{"formula": "Bi2 Mg1 O6", "sg": "No. 136", "case": "(001)-plane biaxial strain: +1%", "xc": "AM05", "volume [Å³ per atom]": 13.2}
{"formula": "Cd1 Sn2 Te4 Zn1", "sg": "No. 12", "xc": "PBEsol", "computed band gap [eV]": 0.00}
{"formula": "CdI2-type SnSe₂", "case": "uniaxial [0001] strain of +2%, laterally clamped", "xc": "Hartree-Fock", "computed band gap [eV]": 6.72, "expt.": "unstrained SnSe2 (CdI2 type (C6), P-3m1): band gap = 1.0 eV (indirect)"}
{"formula": "Ca4 Cl5 P1", "sg": "No. 12", "case": "-1% axial strain in the [100] direction", "xc": "PBEsol", "energy relative to the unstrained cell [meV/atom]": 0.563, "uniaxial stress, positive in tension [GPa]": -0.683}
{"formula": "I5 K1 Li3 Tl1", "sg": "No. 8", "xc": "TASK", "electron effective mass [electron masses]": 1.99}
{"formula": "Au1 Ga1 Y1", "sg": "No. 186", "case": "using the YAuSi cell parameters", "xc": "r2SCAN", "density of states within about 0.2 eV of the Fermi level [states/eV per atom]": 0.551}
{"formula": "As1 Cu3 Se2 Te2", "sg": "No. 5", "xc": "HSE06", "remark": "doubtful", "computed smallest direct gap [eV]": 0.259}
{"formula": "As1 B6 P2 Sb3", "sg": "No. 156", "case": "(101̄0)-plane biaxial strain: -2.4%", "xc": "PBEsol", "remark": "without LO-TO splitting", "highest zone-center phonon [cm⁻¹]": 790}
{"formula": "ZrAl3-type Pd3In", "sg": "I4/mmm", "case": "+2% uniaxial strain along [001], other dimensions held", "xc": "LDA", "density of states within about 0.2 eV of the Fermi level [states/eV per atom]": 0.430}
{"formula": "In1 N2 Sc1", "sg": "No. 166", "case": "+2.4% biaxial strain in (0001), no Poisson relaxation", "xc": "PBEsol", "energy relative to the unstrained cell [meV/atom]": 19.81, "mean in-plane stress, positive in tension [GPa]": 10.67}
{"formula": "Hf1 K2 Nb1 O6", "sg": "No. 225", "xc": "HSE12s", "computed band gap [eV]": 0.00}
{"formula": "Pb1 Pt1 Zr1", "sg": "No. 216", "xc": "PET-OMat-S (machine-learned potential)", "remark": "without LO-TO splitting", "highest zone-center phonon [cm⁻¹]": 167}
{"formula": "Ge1 Pb6 Sn5", "sg": "No. 156", "xc": "PET-MAD-S 1.6 (machine-learned potential)", "remark": "without LO-TO splitting", "highest zone-center phonon [cm⁻¹]": 189}
{"formula": "Ag1 Bi1 Sr1", "sg": "No. 109", "case": "at 1 GPa", "xc": "WC", "density of states within about 0.2 eV of the Fermi level [states/eV per atom]": 0.322}
{"formula": "Si3 Sn1", "sg": "No. 44", "case": "+0.8% axial strain in the [001] direction", "xc": "r2SCAN", "volume [Å³ per atom]": 23.5}
{"formula": "Ag1 Cu1 Ga1 Sc1", "sg": "No. 216", "xc": "PBEsol", "volume [Å³ per atom]": 15.7}
{"formula": "Pt5 Zn1", "sg": "No. 12", "xc": "r2SCAN", "volume [Å³ per atom]": 15.0}
{"formula": "C1 Zr1", "sg": "No. 191", "case": "using the ZrO cell parameters", "xc": "OFR2", "density of states within about 0.2 eV of the Fermi level [states/eV per atom]": 0.653}
{"formula": "Al1 Cu2 S3 Se1 Tl1", "sg": "No. 1", "xc": "PET-OMAD-S+D3(BJ) (machine-learned potential)", "lowest optical phonon at the zone centre (negative if imaginary) [cm⁻¹]": 55.29}
{"formula": "Al1 Mg2 Pt1", "sg": "No. 194", "xc": "PBEsol", "bulk modulus [GPa]": 96}
{"formula": "Hf2 Pd1 Ru1", "sg": "No. 123", "xc": "PBEsol", "lowest optical phonon at the zone centre (negative if imaginary) [cm⁻¹]": 86.03}
{"formula": "CdHgZn2S4", "sg": "Cm", "case": "+1.5% uniaxial strain along [010]", "xc": "Stillinger-Weber (force field)", "volume [Å³ per atom]": 22.4}
{"formula": "Cd1 Mg3 O6 Zn2", "sg": "No. 156", "xc": "sX-LDA", "computed band gap [eV]": 1.93}
{"formula": "TaNbCo3Ni", "sg": "R3m", "xc": "PBEsol", "density of states within about 0.2 eV of the Fermi level [states/eV per atom]": 1.355}
{"formula": "Al2 Cu1 Y1 Zn1", "sg": "No. 107", "xc": "PBEsol", "resistivity times mean free path, ρλ (in the basal plane) [10⁻¹⁶ Ω m²]": 11.69, "resistivity times mean free path, ρλ (along c) [10⁻¹⁶ Ω m²]": 12.26, "Poisson's ratio (Hill average)": 0.268, "longitudinal speed of sound in a polycrystal [km/s]": 5.655, "transverse speed of sound in a polycrystal [km/s]": 3.185, "elastic Debye temperature [K]": 407.7}
{"formula": "Ag8Ge", "sg": "I4/mmm", "xc": "r²SCAN+D3(BJ)", "density of states within about 0.4 eV of the Fermi level [states/eV per atom]": 0.259}
{"formula": "Ge1 Mg2 Sn1", "sg": "No. 139", "xc": "r²SCAN+D3(BJ)", "density of states within about 0.2 eV of the Fermi level [states/eV per atom]": 0.344, "mean Fermi velocity [10⁵ m/s]": 12.25}
{"formula": "Al1 O7 Sc1 Si2", "sg": "No. 5", "xc": "r2SCAN", "mean distance from the Sc site to its 6 nearest neighbours [Å]": 2.158}
{"formula": "Cd1 Pb2 S3", "sg": "No. 164", "xc": "PBEsol", "volume [Å³ per atom]": 23.6}
{"formula": "La2Zn3Cd", "sg": "P-6m2", "xc": "LDA+SOC", "remark": "doubtful: it includes the strain energy of another functional's geometry", "energy of mixing from LaCd2 and LaZn2 in the P6/mmm structure [meV/atom]": 24.01}
{"formula": "As2 Cd1", "sg": "No. 98", "xc": "GW (G0W0@r²SCAN)", "computed smallest direct gap [eV]": 1.413}
{"formula": "Cu2ZnSiS2Te2", "sg": "C2", "case": "+1.5% biaxial strain in the (001) plane", "xc": "r2SCAN", "remark": "without LO-TO splitting", "highest zone-center phonon [cm⁻¹]": 446}